{"compound": "MoCu2", "space_group": "I4/mmm", "method": "BEEF-vdW", "density of states within about 0.2 eV of the Fermi level [states/eV per atom]": 0.657, "mean Fermi velocity [10⁵ m/s]": 5.104, "shear modulus (Hill average) [GPa]": 59.60, "Young's modulus (Hill average) [GPa]": 159.4, "elastic constant C11 [GPa]": 257.4, "elastic constant C12 [GPa]": 110.9}
{"compound": "Pb2Rh", "space_group": "I4/mcm", "system": "in the RhSn2 lattice", "method": "DFT (PBEsol)", "mean distance to the nearest neighbour [Å]": 2.785, "mean distance from the Pb site to its 15 nearest neighbours [Å]": 3.215}
{"compound": "NbMoS3Se", "space_group": "P3m1", "method": "r2SCAN+D3(BJ)", "volume [Å³/atom]": 19.3}
{"compound": "NbInF6", "space_group": "Fm-3m", "method": "DD-r2SCANH", "theoretical smallest direct gap [eV]": 6.688}
{"compound": "CaF2-type NiSi2", "system": "(110) plane strained biaxially by +2.25%", "method": "optPBE-vdW", "density of states within about 0.2 eV of the Fermi level [states/eV per atom]": 0.322, "mean Fermi velocity [10⁵ m/s]": 6.760, "energy relative to the unstrained cell [meV/atom]": 7.816, "mean in-plane stress, positive in tension [GPa]": 4.385}
{"compound": "epsilon-Cu3Sn", "space_group": "Pmmn", "system": "+1.6% biaxial strain in the (001) plane, other dimensions held", "method": "SevenNet-l3i5 (machine-learned potential)", "lowest optical phonon at the zone centre (negative if imaginary) [cm⁻¹]": 70.21}
{"compound": "PtGe2", "space_group": "Fm-3m", "method": "hybrid DFT (HSE06)", "bulk modulus [GPa]": 131}
{"compound": "CaAu4Sb", "space_group": "F-43m", "method": "PET-OMat-S (machine-learned potential)", "remark": "without LO-TO splitting", "top optical phonon [cm-1]": 183}
{"compound": "BiCuOTe", "space_group": "P4/nmm", "system": "+0.75% uniaxial strain parallel to [100]", "method": "DFT (PBEsol)", "lowest optical phonon at the zone centre (negative if imaginary) [cm⁻¹]": 46.69}
{"compound": "Ca3SiO", "space_group": "Imma", "method": "DFT-LDA", "energy of formation [eV/atom]": -1.72}
{"compound": "InCuSc", "space_group": "P63/mmc", "method": "vdW-DF-C09", "energy of formation [eV/atom]": -0.34}
{"compound": "ScGe2SbSe5", "space_group": "Cm", "method": "hybrid DFT (HSE06)", "lowest optical phonon at the zone centre (negative if imaginary) [cm⁻¹]": -82.56}